DFT results

GeO₇SiY₂ [Cm] / r²SCAN / enthalpy of formation: -3.21 eV atom⁻¹